First-principles data

When ML GeS (structure type: SnS) (uniform polarization reversal at fixed lattice, s is the path length over all atoms) is calculated with r2SCAN+rVV10 (remark: not checked against measurements), the energy relative to the start at s = 0.22 Å is 111.9 meV per 4-atom cell, the energy relative to the start at s = 0.44 Å is 408.9 meV per 4-atom cell, the energy relative to the start at s = 0.69 Å is 597.3 meV per 4-atom cell, the energy relative to the start at s = 1.14 Å is 285.6 meV per 4-atom cell and the energy relative to the start at s = 1.49 Å is 251.4 meV per 4-atom cell.